Simulation summary

LiCuHfS3 in Cmc21 was studied in r²SCAN, where its hole density-of-states effective mass equals 2.11 m_0, its vertical energy spacing from the valence band edge to the next band below equals 0.35 eV, its closest approach in energy of the top valence band to the next lower band around the VBM equals 0.22 eV and its limited density-of-states mass mde for electrons equals 0.88 m_0.

rhombohedral KRhO₂ in R3̄m was studied in r²SCAN, where its hole density-of-states effective mass equals 21.14 m_0, its vertical energy spacing from the valence band edge to the next band below equals 1.39 eV, its closest approach in energy of the top valence band to the next lower band around the VBM equals 0.76 eV, its ⟨m*⟩(heavier carrier)/⟨m*⟩(lighter carrier) equals 6.35 and its larger of the average electron and hole effective masses equals 8.02 m_0.

Within r²SCAN, Zn2P2Se6 in R-3 is found to have a hole density-of-states effective mass of 3.35 m_0, a vertical energy spacing from the valence band edge to the next band below of 0.65 eV, a closest approach in energy of the top valence band to the next lower band around the VBM of 0.34 eV and a mean valence-band hole mass parallel to the layers of 0.50 m_0.

rhombohedral AlGeSe in R3̄m was studied in r²SCAN, where its hole density-of-states effective mass equals 1.62 m_0, its vertical energy spacing from the valence band edge to the next band below equals 0.00 eV, its closest approach in energy of the top valence band to the next lower band around the VBM equals 0.00 eV and its mean valence-band hole mass parallel to the layers equals 0.27 m_0.

Within r²SCAN, monoclinic ordered ZrI₁.₅Cl₀.₅ in Cm is found to have a hole density-of-states effective mass of 1.90 m_0, a vertical energy spacing from the valence band edge to the next band below of 0.38 eV, a closest approach in energy of the top valence band to the next lower band around the VBM of 0.22 eV, an e–h directional contrast of 15.1 and a larger of the average electron and hole effective masses of 1.28 m_0.

Within PBE, Tl2PtTiS4 in I4/mcm is found to have a hole density-of-states effective mass of 1.032 m_0 and a vertical energy spacing from the valence band edge to the next band below of 0.63 eV.

Within r²SCAN, monoclinic ordered Hf₀.₅Zr₀.₅Se₀.₅S₂.₅ in Pm is found to have a hole density-of-states effective mass of 5.15 m_0, a vertical energy spacing from the valence band edge to the next band below of 0.18 eV, a closest approach in energy of the top valence band to the next lower band around the VBM of 0.02 eV and an average in-plane electron effective mass of 0.17 m_0.

Within r²SCAN+rVV10, trigonal CsYTe₂ in P3m1 is found to have a hole density-of-states effective mass of 1.63 m_0, a vertical energy spacing from the valence band edge to the next band below of 0.00 eV and a closest approach in energy of the top valence band to the next lower band around the VBM of 0.00 eV.

Within PBE, monoclinic thallium antimony sulfide in C2/c is found to have a hole density-of-states effective mass of 1.083 m_0 and a vertical energy spacing from the valence band edge to the next band below of 0.03 eV.

Within r²SCAN, orthorhombic KPbLaSe₃ in Cmcm is found to have a hole density-of-states effective mass of 1.46 m_0, a vertical energy spacing from the valence band edge to the next band below of 0.00 eV, a closest approach in energy of the top valence band to the next lower band around the VBM of 0.00 eV and an energy separation between the VBM and the opposite-spin valence band edge of 0.00 eV.

Within r²SCAN, Sr3MgGe2O8 in C2/c is found to have a hole density-of-states effective mass of 8.92 m_0 and a maximum eigenvalue of the hole effective-mass tensor of 15.91 m_0.

ZrIBr in Pnma was studied in r²SCAN+rVV10, where its hole density-of-states effective mass equals 1.542 m_0, its vertical energy spacing from the valence band edge to the next band below equals 0.38 eV, its e–h directional contrast equals 16.4 and its larger of the average electron and hole effective masses equals 1.14 m_0.